We ran r2SCAN+rVV10 on tetragonal YMgSb2 [P4/nmm] and found that its ρλ figure of merit along the worst transport axis is 144 ×10⁻¹⁶ Ω m². When FeB-type LaSi is calculated with r²SCAN, the ρλ figure of merit along the worst transport axis is 36.5 ×10⁻¹⁶ Ω m². When Sr4SnP [P4/mmm] is calculated with r²SCAN, the ρλ figure of merit along the worst transport axis is 143 ×10⁻¹⁶ Ω m². We ran r²SCAN on orthorhombic Y3RhN [Cmcm] and found that its ρλ figure of merit along the worst transport axis is 255 ×10⁻¹⁶ Ω m². We ran r²SCAN on tetragonal Ca3Al2 [P42/mnm] and found that its ρλ figure of merit along the worst transport axis is 83.9 ×10⁻¹⁶ Ω m². We ran r2SCAN+rVV10 on tetragonal BaSrRu2Si2 [P4mm] and found that its ρλ figure of merit along the worst transport axis is 92.9 ×10⁻¹⁶ Ω m² and its transport spin polarization Pt is 34 %. We ran r²SCAN on La4NiCu3 [Pmm2] and found that its ρλ figure of merit along the worst transport axis is 38.7 ×10⁻¹⁶ Ω m² and its transport spin polarization Pt is 0.0 %. When tetragonal FeNiRh4Al2 [P4/mmm] is calculated with r²SCAN, the ρλ figure of merit along the worst transport axis is 30.6 ×10⁻¹⁶ Ω m² and the transport spin polarization Pt is 82 %. We ran r2SCAN+rVV10 on monoclinic Ba6RhN [C2/m] and found that its ρλ figure of merit along the worst transport axis is 128 ×10⁻¹⁶ Ω m². When orthorhombic BaSr2Al2 [Cmc21] is calculated with r2SCAN+rVV10, the ρλ figure of merit along the worst transport axis is 137 ×10⁻¹⁶ Ω m². When orthorhombic Ba3Sr2Ag [Immm] is calculated with r²SCAN, the ρλ figure of merit along the worst transport axis is 53.6 ×10⁻¹⁶ Ω m². When orthorhombic Ba2AgP3 [Fmmm] is calculated with r2SCAN+rVV10, the ρλ figure of merit along the worst transport axis is 90.6 ×10⁻¹⁶ Ω m².